Compound & Space group & Case & Method & ΔH$_{f}$ [eV per atom] \\
\hline
Tl$_{2}$Cd$_{2}$Te$_{3}$ & Imm2, #44 & - & r2SCAN+rVV10 & -0.42 \\
CdNi$_{4}$Mn$_{7}$F$_{24}$ & Cmm2, #35 & - & r2SCAN+U & -2.69 \\
Ta$_{3}$VTe$_{2}$ & P4mm, #99 & NM calculation & r2SCAN+rVV10 & -0.20 \\
Hg$_{3}$O$_{2}$Cl$_{2}$ & P$\bar{1}$, #2 & - & r2SCAN+rVV10 & -0.59 \\